Computed values

With GW (G₀W₀@PBE), we obtain for BaCaF4 in P4/mmm (on the lattice of BaSrF4) a computed energy gap of 9.09 eV.